First-principles data

According to PET-OMAD-S (machine-learned potential), a vanadium dopant on a tin site in SnIr (P-3m1) (1 out of 18) has a substitution energy of 0.78 eV.